DFT results

Formula; Case; Functional; Remark; Result
dissociative ionization of gaseous CF3SH into CF2SH + F⁺ + 2 e⁻ by electron impact; parent molecule: trifluoromethanethiol; r2SCAN-D4//ωB97X-D3(BJ); not checked against measurements; thermochemical threshold energy at 0 K 22.55 eV
the gas-phase reaction Al(CH3CH(CH3)O)(CH3)2 + Si(OH)(CH3)(OSiH3)2 → Al(OSi(CH3)(OSiH3)2)(CH3)2 + CH3CH(CH3)OH; "second reactant: a molecular model of a silanol beside a methyl; surface modeled: a low-k organosilicate"; ωB97X-D3(BJ); -; "Al-O distance (reacting bond in the first reactant) 1.70 Å; Al-O Mayer bond order (reacting bond in the first reactant) 1.14; Hirshfeld charge on the Al in the first reactant 0.61 e; H-O distance (reacting bond in the second reactant) 0.96 Å; H-O Mayer bond order (reacting bond in the second reactant) 0.93"